r2SCAN+rVV10 predicts that a 2-atom Fe cluster adsorbed on Si(111) whose top Si atoms each carry one CH3 (before reaction with the surface) (remark: this method missed its lab check; an atom lies within the surface; the lowest form lies wholly beneath the top layer; the flat form isn't level) has a ΔE(upright or heaped − flat-lying) of 1.32 eV.

GGA-PBEsol gives a cluster of 2 nickel atoms on a silanized, (101)-oriented α-cristobalite SiO2 substrate with 2.4 trimethylsilyloxy and 2.4 OH groups per square nanometre (before reaction with the surface) (remark: the same calculation in r2SCAN+rVV10 missed its lab check; an atom lies within the surface; rests on an intact structure that is metastable against reacting with the surface) a ΔE(upright or heaped − flat-lying) of 0.41 eV.

GGA-PBEsol predicts that a 4-atom Mn cluster on bare MgO(100) (unreacted with the surface) (remark: the same calculation in r2SCAN+rVV10 missed its lab check) has a ΔE(upright or heaped − flat-lying) of -0.32 eV.

HSE06+D3(BJ)//r2SCAN+rVV10 gives a 2-atom antimony cluster on the bare (0001) face of β-Si3N4 (before reaction with the surface) (remark: the same calculation in r2SCAN+rVV10 missed its lab check; the surface is metastable, as it has a lower form) a ΔE(upright or heaped − flat-lying) of 3.50 eV.

GGA-PBEsol predicts that Co_3/TiO2(110) (rutile, clean surface) (before reaction with the surface) (remark: the same calculation in r2SCAN+rVV10 missed its lab check; an atom lies within the surface; the lowest form lies wholly beneath the top layer; the two forms lie at unlike depths, so it's no preference of shape; depends on the slab's thickness) has a ΔE(upright or heaped − flat-lying) of 1.01 eV.

r2SCAN+rVV10 predicts that Zn_2 cluster adsorbed on Rh(111) (before reaction with the surface) (remark: this method missed its lab check; the slab's magnetism may be an artefact) has a ΔE(upright or heaped − flat-lying) of 1.52 eV.

r2SCAN+rVV10 gives the Sb_6 cluster on a 1T-SnS2 monolayer (before reaction with the surface) (remark: this method missed its lab check; the flat form isn't level) a ΔE(upright or heaped − flat-lying) of -1.93 eV.

RPBE predicts that a 6-atom Pd cluster on bare NiAl(110) (unreacted with the surface) (remark: the same calculation in r2SCAN+rVV10 missed its lab check; a larger cell may hold a lower, longer shape) has a ΔE(upright or heaped − flat-lying) of 0.68 eV.

rev-vdW-DF2 gives monolayer MoTe2 with an adsorbed Fe_3 cluster (before reaction with the surface) (remark: the same calculation in r2SCAN+rVV10 missed its lab check; an atom lies within the surface; rests on an intact structure that is metastable against reacting with the surface; the flat form isn't level) a ΔE(upright or heaped − flat-lying) of -1.25 eV.

rev-vdW-DF2 predicts that the clean AlN(10-10) surface with an adsorbed Nb_3 cluster (before reaction with the surface) (remark: the same calculation in r2SCAN+rVV10 missed its lab check; the flat form isn't level) has a ΔE(upright or heaped − flat-lying) of 1.48 eV.

rev-vdW-DF2 gives monolayer WS2 with an adsorbed Nb_4 cluster (before reaction with the surface) (remark: the same calculation in r2SCAN+rVV10 missed its lab check) a ΔE(upright or heaped − flat-lying) of -0.66 eV.

rev-vdW-DF2 gives a 4-atom Sb cluster on monolayer 1T-PtSe2 (unreacted with the surface) (remark: the same calculation in r2SCAN+rVV10 missed its lab check) a ΔE(upright or heaped − flat-lying) of -1.31 eV.

r2SCAN+rVV10 predicts that Nb_3 on NH-terminated TiN(111), NH filling every site of the next N layer (before reaction with the surface) (remark: this method missed its lab check; rests on an intact structure that is metastable against reacting with the surface; an idealized termination) has a ΔE(upright or heaped − flat-lying) of 1.33 eV.

GGA-PBEsol predicts that Zn_3 cluster adsorbed on Cu(111) (before reaction with the surface) (remark: the same calculation in r2SCAN+rVV10 missed its lab check; the heaped form may be barely stable, or a saddle) has a ΔE(upright or heaped − flat-lying) of 1.17 eV.

GGA-PBEsol predicts that a supported In_5 cluster on bare c-TaN(100) with a distorted substrate (before reaction with the surface) (remark: the same calculation in r2SCAN+rVV10 missed its lab check; a soft, vacancy-free slab, unlike the real crystal) has a ΔE(upright or heaped − flat-lying) of 0.33 eV.

r2SCAN+rVV10 predicts that the clean RuO2(110) surface with an adsorbed Bi_5 cluster (before reaction with the surface) (remark: this method missed its lab check; the slab's magnetism may be an artefact) has a ΔE(upright or heaped − flat-lying) of 0.62 eV.